Relaxed structures from a DFT study of Hf(NMe2)4 adsorbed on bare zinc-blende ZnS(110)

They can include metastable forms and reference structures, such as a clean host or a free molecule. Learned potentials proposed many of the starting structures, and made any amorphous part.

A slab (C8H24HfN4S30Zn30), relaxed in r2SCAN+rVV10 with the first 24 atoms held:
97
Lattice="11.3905 0 0 0 10.7391 0 0 0 32" pbc="T T F"
S 1.899 3.935 5
S 5.695 3.935 5.001
S 9.492 3.935 5
S 1.899 9.304 5
S 5.695 9.304 5.001
S 9.492 9.304 5
Zn 0 5.002 5.55
Zn 3.797 5.002 5.551
Zn 7.594 5.002 5.551
Zn 0 10.371 5.551
Zn 3.797 10.371 5.551
Zn 7.594 10.371 5.551
S 0 1.351 7.039
S 3.797 1.351 7.039
S 7.594 1.351 7.039
Zn 1.899 2.704 6.959
Zn 5.695 2.704 6.959
Zn 9.492 2.704 6.959
S 0 6.721 7.039
S 3.797 6.72 7.039
S 7.594 6.72 7.039
Zn 1.899 8.074 6.959
Zn 5.695 8.073 6.959
Zn 9.492 8.074 6.959
Zn 0.003 0.033 8.947
S 1.898 3.979 8.938
S 9.481 3.969 8.946
Zn 3.804 5.327 8.905
Zn 7.584 5.33 8.903
Zn 11.381 5.325 8.898
S 1.905 9.42 8.895
S 5.697 9.428 8.901
S 9.489 9.426 8.893
Zn 3.798 0.051 8.997
Zn 7.595 0.058 9.013
S 5.696 3.958 8.956
S 3.795 6.732 10.75
S 11.386 6.739 10.72
S 7.59 6.756 10.735
Zn 1.904 8.079 10.795
Zn 5.683 8.074 10.782
Zn 9.483 8.095 10.796
S -0.001 1.357 10.874
Zn 1.921 2.7 10.924
Zn 9.463 2.688 10.941
S 3.791 1.328 10.953
S 7.601 1.297 11.002
Zn 5.711 2.667 10.955
Zn 0.016 5.094 12.246
Zn 7.641 5.096 12.247
Zn 3.798 5.076 12.278
Zn 11.371 10.3 12.27
S 5.651 9.307 12.717
Zn 3.655 10.545 12.733
S 1.897 4.023 12.849
S 9.522 4.038 12.844
S 5.733 4.073 12.825
S 1.837 9.176 12.785
S 9.518 9.177 12.797
Zn 7.648 10.478 12.803
H 3.526 2.466 14.23
H 5.192 1.96 14.382
H 7.305 2.325 14.384
H 8.972 1.759 14.467
H 4.731 6.68 14.518
N 3.787 0.405 14.707
H 3.649 8.063 14.677
C 4.191 1.813 14.803
N 7.523 0.266 14.859
C 7.981 1.659 14.924
H 1.731 0.773 15.08
C 4.341 7.423 15.235
Hf 5.587 10.128 15.318
H 9.476 10.288 15.328
C 2.567 0.193 15.491
H 2.278 9.881 15.479
H 8.199 9.119 15.573
C 8.44 10.182 15.668
H 4.192 2.158 15.844
N 5.413 8.188 15.839
H 8.069 2.01 15.959
H 6.843 6.635 15.994
H 3.755 6.886 15.995
H 2.729 0.508 16.529
C 6.298 7.357 16.622
H 8.384 10.473 16.725
H 6.247 1.967 16.896
H 7.029 7.966 17.158
N 5.519 0.018 17.269
H 5.739 6.777 17.37
C 5.944 1.328 17.726
H 4.685 9.012 18.088
H 5.135 1.847 18.26
H 6.793 1.259 18.424
C 5.029 9.995 18.404
H 4.191 10.511 18.895
H 5.811 9.864 19.168

A slab (C8H24HfN4S30Zn30), relaxed in r2SCAN+rVV10 with the first 24 atoms held:
97
Lattice="11.3905 0 0 0 10.7391 0 0 0 32" pbc="T T F"
S 1.899 3.935 5
S 5.695 3.935 5.001
S 9.492 3.935 5
S 1.899 9.304 5
S 5.695 9.304 5.001
S 9.492 9.304 5
Zn 0 5.002 5.55
Zn 3.797 5.002 5.551
Zn 7.594 5.002 5.551
Zn 0 10.371 5.551
Zn 3.797 10.371 5.551
Zn 7.594 10.371 5.551
S 0 1.351 7.039
S 3.797 1.351 7.039
S 7.594 1.351 7.039
Zn 1.899 2.704 6.959
Zn 5.695 2.704 6.959
Zn 9.492 2.704 6.959
S 0 6.721 7.039
S 3.797 6.72 7.039
S 7.594 6.72 7.039
Zn 1.899 8.074 6.959
Zn 5.695 8.073 6.959
Zn 9.492 8.074 6.959
Zn 7.588 0.034 8.947
S 5.692 3.978 8.938
S 9.502 3.969 8.946
Zn 0.007 5.332 8.903
Zn 3.788 5.329 8.905
Zn 7.6 5.324 8.897
S 1.895 9.43 8.904
S 5.686 9.422 8.895
S 9.493 9.428 8.891
Zn 3.793 0.053 8.998
Zn 11.388 0.059 9.013
S 1.896 3.959 8.955
S 3.793 6.737 10.749
S 7.592 6.745 10.714
S 0 6.762 10.731
Zn 1.906 8.082 10.791
Zn 5.684 8.084 10.796
Zn 9.497 8.097 10.794
S 7.59 1.356 10.877
Zn 5.669 2.698 10.924
Zn 9.517 2.689 10.942
S 3.797 1.327 10.956
S 11.38 1.298 11.001
Zn 1.879 2.668 10.955
Zn 7.571 5.102 12.241
Zn 11.338 5.104 12.243
Zn 3.793 5.079 12.272
Zn 7.604 10.297 12.273
S 1.934 9.3 12.737
Zn 3.928 10.543 12.737
S 5.694 4.027 12.845
S 9.456 4.049 12.838
S 1.856 4.081 12.821
S 5.746 9.174 12.79
S 9.459 9.176 12.796
Zn 11.329 10.477 12.8
H 4.065 2.475 14.188
H 0.258 2.347 14.339
H 9.985 1.772 14.411
H 2.4 1.986 14.393
H 2.787 6.685 14.643
N 3.801 0.423 14.705
H 3.889 8.06 14.724
N 0.046 0.296 14.845
C 3.412 1.836 14.789
C 10.971 1.687 14.882
H 5.861 0.772 15.078
C 3.2 7.454 15.32
Hf 1.986 10.183 15.329
H 9.484 10.323 15.316
C 5.018 0.202 15.49
H 5.296 9.887 15.483
H 10.76 9.158 15.582
C 10.518 10.222 15.661
H 3.44 2.196 15.824
H 10.868 2.053 15.909
N 2.148 8.259 15.909
H 0.698 6.737 16.149
H 3.791 6.943 16.093
H 4.859 0.523 16.527
C 1.263 7.474 16.738
H 10.57 10.528 16.714
H 1.326 2.079 16.808
N 2.043 0.142 17.257
H 0.55 8.116 17.259
H 1.825 6.918 17.502
C 1.616 1.469 17.662
H 2.881 9.17 18.142
H 2.421 2.003 18.189
H 0.758 1.425 18.351
C 2.53 10.162 18.421
H 3.361 10.7 18.899
H 1.743 10.053 19.183

A slab (C8H24HfN4S30Zn30), relaxed in r2SCAN+rVV10 with the first 24 atoms held:
97
Lattice="11.3905 0 0 0 10.7391 0 0 0 32" pbc="T T F"
S 1.899 3.935 5
S 5.695 3.935 5.001
S 9.492 3.935 5
S 1.899 9.304 5
S 5.695 9.304 5.001
S 9.492 9.304 5
Zn 0 5.002 5.55
Zn 3.797 5.002 5.551
Zn 7.594 5.002 5.551
Zn 0 10.371 5.551
Zn 3.797 10.371 5.551
Zn 7.594 10.371 5.551
S 0 1.351 7.039
S 3.797 1.351 7.039
S 7.594 1.351 7.039
Zn 1.899 2.704 6.959
Zn 5.695 2.704 6.959
Zn 9.492 2.704 6.959
S 0 6.721 7.039
S 3.797 6.72 7.039
S 7.594 6.72 7.039
Zn 1.899 8.074 6.959
Zn 5.695 8.073 6.959
Zn 9.492 8.074 6.959
Zn 11.385 0.005 8.94
S 1.895 4.028 8.919
S 5.703 4.025 8.893
S 9.482 4.019 8.944
Zn 3.804 5.376 8.95
Zn 11.381 5.382 8.939
S 1.884 9.375 8.903
S 5.711 9.378 8.928
Zn 3.793 10.707 8.935
Zn 7.615 10.725 8.925
Zn 7.59 5.405 8.958
S 9.503 9.352 8.95
Zn 5.646 2.619 10.74
S 3.776 1.302 10.81
S 7.607 1.349 10.807
S 0.019 1.361 10.838
Zn 1.958 2.697 10.835
S 3.826 6.761 10.806
Zn 9.505 2.688 10.887
S 0.019 6.714 10.851
S 7.546 6.737 10.885
Zn 9.483 8.048 10.933
Zn 1.942 8.104 10.867
Zn 5.642 8.201 10.967
Zn 0.025 4.992 12.326
Zn 7.621 4.96 12.3
Zn 0 10.337 12.297
Zn 7.563 10.389 12.33
Zn 3.877 5.406 12.604
S 5.66 3.87 12.66
Zn 3.683 0.098 12.814
S 2.008 3.973 12.781
S 1.911 9.3 12.79
S 9.522 3.912 12.89
S 9.468 9.322 12.874
S 5.609 9.466 12.89
H 1.3 1.708 13.94
H 6.323 1.548 14.38
N 3.299 1.231 14.517
N 3.986 5.641 14.601
C 1.832 1.187 14.737
H 1.931 6.151 14.712
H 5.356 7.268 14.682
H 1.481 0.151 14.782
H 6.105 5.659 14.754
H 3.033 7.524 14.79
H 7.633 2.615 14.889
Hf 4 3.381 14.947
C 5.243 6.249 15.071
C 2.894 6.484 15.104
C 6.741 2.078 15.241
H 4.949 0.298 15.51
H 3.455 10.095 15.518
C 3.867 0.372 15.591
H 1.222 4.255 15.636
H 1.573 1.66 15.688
N 5.771 2.992 15.819
H 7.061 1.327 15.977
H 5.26 6.307 16.168
H 2.851 6.457 16.2
H 3.61 0.761 16.584
C 1.549 4.009 16.648
H 7.219 4.304 16.619
N 2.918 3.513 16.659
C 6.348 3.713 16.936
H 0.857 3.249 17.038
H 1.436 4.906 17.272
H 5.623 4.396 17.38
H 6.688 3.021 17.72
H 4.262 2.628 18.014
C 3.27 3.074 17.996
H 2.554 2.322 18.359
H 3.248 3.909 18.713

A slab (C8H24HfN4S30Zn30), relaxed in r2SCAN+rVV10 with the first 24 atoms held:
97
Lattice="11.3905 0 0 0 10.7391 0 0 0 32" pbc="T T F"
S 1.899 3.935 5
S 5.695 3.935 5.001
S 9.492 3.935 5
S 1.899 9.304 5
S 5.695 9.304 5.001
S 9.492 9.304 5
Zn 0 5.002 5.55
Zn 3.797 5.002 5.551
Zn 7.594 5.002 5.551
Zn 0 10.371 5.551
Zn 3.797 10.371 5.551
Zn 7.594 10.371 5.551
S 0 1.351 7.039
S 3.797 1.351 7.039
S 7.594 1.351 7.039
Zn 1.899 2.704 6.959
Zn 5.695 2.704 6.959
Zn 9.492 2.704 6.959
S 0 6.721 7.039
S 3.797 6.72 7.039
S 7.594 6.72 7.039
Zn 1.899 8.074 6.959
Zn 5.695 8.073 6.959
Zn 9.492 8.074 6.959
Zn 0.004 0.033 8.948
S 1.901 3.977 8.94
S 9.485 3.971 8.945
Zn 3.805 5.328 8.902
Zn 7.586 5.333 8.906
Zn 11.385 5.326 8.898
S 1.905 9.419 8.898
S 5.697 9.427 8.903
S 9.491 9.426 8.893
Zn 3.799 0.051 8.999
Zn 7.595 0.054 9.007
S 5.697 3.959 8.953
S 3.801 6.74 10.743
S 11.385 6.745 10.718
S 7.593 6.762 10.737
Zn 1.907 8.078 10.799
Zn 5.688 8.088 10.798
Zn 9.483 8.103 10.803
S 0.005 1.345 10.883
Zn 1.922 2.691 10.923
Zn 5.706 2.659 10.945
Zn 9.472 2.685 10.937
S 3.791 1.314 10.966
S 7.606 1.306 10.983
Zn 0.006 5.096 12.239
Zn 7.644 5.094 12.239
Zn 3.792 5.073 12.253
Zn 0.001 10.284 12.284
S 5.675 9.316 12.733
Zn 3.673 10.51 12.748
S 1.89 4.032 12.838
S 9.519 4.032 12.844
S 5.729 4.076 12.803
S 1.853 9.15 12.806
S 9.52 9.186 12.804
Zn 7.661 10.516 12.794
H 3.585 2.455 13.982
H 5.208 1.969 14.407
H 7.265 2.365 14.355
H 5.407 6.548 14.531
N 3.74 0.466 14.724
H 8.917 1.845 14.659
C 4.158 1.873 14.707
N 7.474 0.303 14.807
H 6.937 7.365 14.846
H 1.699 0.984 14.947
C 7.876 1.705 14.972
C 5.982 7.087 15.3
H 9.391 10.26 15.329
C 2.457 0.347 15.42
H 2.097 10.06 15.39
Hf 5.526 10.2 15.351
H 3.325 7.404 15.592
H 8.062 9.161 15.623
H 4.029 2.343 15.688
C 8.35 10.219 15.663
N 5.263 8.249 15.761
H 7.802 2.027 16.017
H 6.181 6.382 16.12
C 3.977 7.893 16.332
H 2.563 0.665 16.466
H 3.456 8.78 16.706
H 8.293 10.557 16.705
H 5.754 2.154 16.872
H 4.093 7.208 17.184
N 5.562 0.089 17.3
C 5.683 1.474 17.721
H 5.54 8.926 18.196
H 6.582 1.623 18.337
H 4.822 1.789 18.329
C 5.57 9.977 18.477
H 6.48 10.143 19.074
H 4.715 10.192 19.134

A slab (C8H24HfN4S30Zn30), relaxed in r2SCAN+rVV10 with the first 24 atoms held:
97
Lattice="11.3905 0 0 0 10.7391 0 0 0 32" pbc="T T F"
S 1.899 3.935 5
S 5.695 3.935 5.001
S 9.492 3.935 5
S 1.899 9.304 5
S 5.695 9.304 5.001
S 9.492 9.304 5
Zn 0 5.002 5.55
Zn 3.797 5.002 5.551
Zn 7.594 5.002 5.551
Zn 0 10.371 5.551
Zn 3.797 10.371 5.551
Zn 7.594 10.371 5.551
S 0 1.351 7.039
S 3.797 1.351 7.039
S 7.594 1.351 7.039
Zn 1.899 2.704 6.959
Zn 5.695 2.704 6.959
Zn 9.492 2.704 6.959
S 0 6.721 7.039
S 3.797 6.72 7.039
S 7.594 6.72 7.039
Zn 1.899 8.074 6.959
Zn 5.695 8.073 6.959
Zn 9.492 8.074 6.959
Zn 0 0.008 8.942
S 1.896 4.003 8.934
S 5.696 4.004 8.926
S 9.495 4.002 8.935
Zn 0 5.369 8.93
Zn 3.794 5.364 8.933
Zn 7.597 5.364 8.934
S 1.895 9.374 8.933
S 5.696 9.377 8.928
S 9.496 9.374 8.933
Zn 3.792 10.732 8.927
Zn 7.6 10.732 8.927
S 3.783 1.348 10.813
S 7.609 1.348 10.814
S 0 1.356 10.847
S 0 6.74 10.81
S 3.804 6.716 10.821
S 7.586 6.715 10.822
Zn 1.899 2.721 10.916
Zn 5.696 2.667 10.858
Zn 9.492 2.722 10.921
Zn 1.911 8.074 10.904
Zn 5.695 8.08 10.897
Zn 9.478 8.074 10.904
Zn 0 5.036 12.301
Zn -0.001 10.362 12.32
Zn 3.784 10.402 12.339
Zn 7.602 10.398 12.336
Zn 3.802 5.065 12.397
Zn 7.59 5.064 12.399
S 5.695 3.892 12.816
S 5.693 9.319 12.847
S 1.892 3.971 12.863
S 9.501 3.971 12.87
S 1.9 9.292 12.871
S 9.488 9.293 12.871
H 6.984 6.549 13.903
H 4.401 6.553 13.91
H 6.798 1.366 14.069
H 2.909 1.543 14.098
H 4.669 1.28 14.17
H 8.558 1.586 14.174
C 3.773 1.446 14.781
C 7.636 1.474 14.769
C 4.499 6.389 15.017
C 6.89 6.388 15.011
H 7.724 0.533 15.336
H 7.783 5.851 15.345
H 3.611 0.538 15.384
N 5.695 5.679 15.358
H 3.607 5.853 15.355
H 4.467 7.408 15.431
H 6.924 7.407 15.421
N 3.931 2.624 15.599
N 7.424 2.614 15.63
H 1.866 3.043 15.773
H 9.478 3.019 15.934
Hf 5.678 3.67 15.857
C 2.747 2.856 16.404
C 8.565 2.803 16.509
H 2.517 1.991 17.046
H 8.762 1.905 17.116
H 2.89 3.722 17.055
H 8.387 3.634 17.195
N 5.649 3.958 17.866
H 5.695 6.038 18.039
H 5.594 1.861 18.057
C 5.606 2.759 18.683
C 5.668 5.153 18.676
H 4.707 2.731 19.317
H 6.48 2.687 19.347
H 4.779 5.219 19.323
H 6.546 5.179 19.34
